Calculated properties

HSE06-D3(BJ)//r²SCAN+rVV10 run on α-cristobalite SiO2(101) with 4.9 single silanols per nm², reaction O-SiH2(SiH3)* + NH3 → O-SiH2(NH2)* + SiH4 (co-reactant's ligand exchange; following O-H* + Si3H8 → O-SiH2(SiH3)* + SiH4; the grafted Si is bonded to one O of the surface), 1.63 nm² cell finished: lowest unoccupied level of the slab (after the step, with any gaseous product gone, relative to vacuum) = -1.42 eV
r²SCAN+rVV10 run on Ge(100)-2×1 with the dangling bond of every dimer atom saturated by one H, etch step (*Ge)2(*GeH)Ge(OH) + H2O(g) + H2O(g) → (*Ge)(*GeH)Ge(OH)2 + *GeH + H2O(g) (H2O breaking the Ge-Ge back bond, with a second H2O as the proton's relay), 1.28 nm² cell (remark: its k-points omit Γ, so the gap may be too wide) finished: lowest unoccupied level of the slab (after the step, with any gaseous product gone, relative to vacuum) = -3.65 eV